With r2SCAN+U, we obtain for Li₅Mn₃Cr₂O₁₀ (P-1) an electron effective mass of 5.40 m₀.
With DFT (r2SCAN), we obtain for NaCaAlSi₂O₇ (P2₁) an electron effective mass of 0.48 m₀.